Task: estimate the PET-MAD-S 1.6+D3(BJ) (machine-learned potential) result for 19H-carborundum ((0001) plane strained biaxially by +3%).
Answer: E_strained − E_unstrained 30.41 meV/atom and avg. in-plane stress (+ = tension) 15.08 GPa

Task: estimate the Stillinger-Weber (force field) result for CdZn3S4 [P3m1] (-1% biaxial strain in the (0001) plane).
Answer: E_strained − E_unstrained 1.687 meV/atom and avg. in-plane stress (+ = tension) -1.251 GPa

Q: What does GFN1-xTB (tight binding) give for Ge5Si [P-3m1, trigonal] ((0001) plane strained biaxially by -1%)?
A: The E_strained − E_unstrained is 2.247 meV/atom and the avg. in-plane stress (+ = tension) is -1.464 GPa.

Task: estimate the MACE-MPA-0 (machine-learned potential) result for TiRuSr2O6 [P4/mmm, tetragonal] ((001) plane strained biaxially by +0.8%).
Answer: E_strained − E_unstrained 1.332 meV/atom and avg. in-plane stress (+ = tension) 2.088 GPa

Task: estimate the DFT (PBEsol) result for YSc4GaN6 [Cmmm] (-0.8% biaxial strain in the (010) plane).
Answer: E_strained − E_unstrained 1.939 meV/atom and avg. in-plane stress (+ = tension) -3.419 GPa

Q: What does MACE-MPA-0 (machine-learned potential) give for willemite-II Si3N4 [I-43d] (+3% biaxial strain in the (111) plane, other dimensions held)?
A: The E_strained − E_unstrained is 33.63 meV/atom and the avg. in-plane stress (+ = tension) is 17.18 GPa.

Q: What does rev-vdW-DF2 give for ordered MoS0.5Se1.5 [P3m1, trigonal] (biaxially strained by +3% in the (0001) plane, cell otherwise fixed)?
A: The E_strained − E_unstrained is 23.46 meV/atom and the avg. in-plane stress (+ = tension) is 6.156 GPa.

Q: What does Stillinger-Weber (force field) give for cadmium(II) sulfide (CdS) [P6_3mc, hexagonal] (+1.5% [0001] uniaxial strain, lateral dimensions fixed)?
A: The E_strained − E_unstrained is 2.103 meV/atom and the uniaxial stress (tension positive) is 1.801 GPa.

Task: estimate the MACE-MPA-0 (machine-learned potential) result for a sheet of Bi4S3Te3 (+2.4% biaxial strain in its plane).
Answer: E_strained − E_unstrained 7.419 meV/atom and average in-plane stress σ2D (+ tensile, − compressive) 1.527 N/m

Task: estimate the MACE-MPA-0+D3(BJ) (machine-learned potential) result for Ga2InAsSb2 [Cm, monoclinic] (+0.8% [100] uniaxial strain).
Answer: E_strained − E_unstrained 0.444 meV/atom and uniaxial stress (tension positive) 0.619 GPa

Task: estimate the PET-MAD-S 1.6 (machine-learned potential) result for a freestanding sheet of In8Te4Se3S (+0.75% equibiaxial in-plane strain).
Answer: E_strained − E_unstrained 0.799 meV/atom and average in-plane stress σ2D (+ tensile, − compressive) 0.451 N/m

Task: estimate the MACE-MPA-0 (machine-learned potential) result for palladium ditelluride (PdTe2) [P-3m1, trigonal] (+2% [1-100] uniaxial strain, lateral dimensions fixed).
Answer: E_strained − E_unstrained 2.710 meV/atom and uniaxial stress (tension positive) 1.688 GPa

Task: estimate the DFT (PBEsol) result for Nb2TaK3O9 [Cmmm, orthorhombic] (+1% [010] uniaxial strain, lateral dimensions fixed).
Answer: E_strained − E_unstrained 1.190 meV/atom and uniaxial stress (tension positive) 3.403 GPa

Task: estimate the DFT (PBEsol) result for Pt2Ti2GeSi [Pmn2_1, orthorhombic] (+0.5% [010] uniaxial strain).
Answer: E_strained − E_unstrained 0.192 meV/atom and uniaxial stress (tension positive) 0.964 GPa

Task: estimate the PET-MAD-S 1.6 (machine-learned potential) result for Nb4Ta2AsP5 [Cm, monoclinic] (+2% [010] uniaxial strain).
Answer: E_strained − E_unstrained 4.284 meV/atom and uniaxial stress (tension positive) 4.273 GPa

Task: estimate the MACE-MPA-0 (machine-learned potential) result for MnFeCo [I4mm] (+3.38% shear strain between [100] and [001]).
Answer: E_strained − E_unstrained 5.065 meV/atom and shearing stress 4.291 GPa